Simulation summary

Calculations on tetragonal Ti6ZnSn (space group No. 123) with SG4 yield a mean density of states in a window of roughly ±0.4 eV centred on EF of 1.210 states/eV per atom and a mixing enthalpy with respect to Pm-3m Ti3Sn and Pm-3m Ti3Zn of -5.868 meV per atom.
Calculations on tetragonal Hf4CN (space group No. 109) with DFT-HSE06 yield a mean density of states in a window of roughly ±0.4 eV centred on EF of 0.356 states/eV per atom.
With DFT-r2SCAN, we obtain for a Hf substitutional on Ta (Hf_Ta) in cubic ScTaRuIr (space group No. 216) (1-in-8 replacement) a mean density of states in a window of roughly ±0.4 eV centred on EF of 0.769 states/eV per atom.
Calculations on a Zr substitutional on Sc (Zr_Sc) in rhombohedral Sc2PBi (space group No. 166) (1-in-14 replacement) with r²SCAN-L yield a mean density of states in a window of roughly ±0.4 eV centred on EF of 0.389 states/eV per atom.